MACE-MPA-0 (machine-learned potential) predicts that the (100) facet of MgZrSn in P4/nmm, #129 (film 10.2 angstroms in thickness) has a surface energy per unit area of 1.04 J m-2.
r²SCAN predicts that the (11-20) facet of Hf2ZrNbN4 in R-3m, #166 (film 7.9 angstroms in thickness) has a surface energy per unit area of 2.76 J m-2.
r2SCAN+SOC gives the (100) facet of TiTa in P4/nmm, #129 (film 8.2 angstroms in thickness) a surface energy per unit area of 2.11 J m-2.
PET-OMat-S (machine-learned potential) gives the (110) facet of Heusler Co2MnGa (film 4.0 angstroms in thickness) a surface energy per unit area of 2.00 J m-2.
r²SCAN gives the (010) facet of potassium hexafluoroarsenate in C2/m, #12 (film 15.4 angstroms in thickness) a surface energy per unit area of 0.09 J m-2.
HSE06 predicts that the (110) facet of CoNi4 in I4/m, #87 (film 11.6 angstroms in thickness) (remark: doubtful: it includes the strain energy of another functional's geometry) has a surface energy per unit area of 1.97 J m-2.
r2SCAN+rVV10 predicts that the (110) surface of HfNbMnCo in F-43m (8.7 Å film) (remark: doubtful: it includes the strain energy of another functional's geometry) has a surface energy per unit area of 2.48 J m-2.
MACE-MPA-0 (machine-learned potential) predicts that the (001) facet of Ca2Ni in Cmcm, #63 (film 9.9 angstroms in thickness) has a surface energy per unit area of 0.57 J m-2.